Simulation summary

YLuCl2Br4 (C2), +1.5% biaxial strain in the (001) plane; r2SCANh; calculated band gap 5.44 eV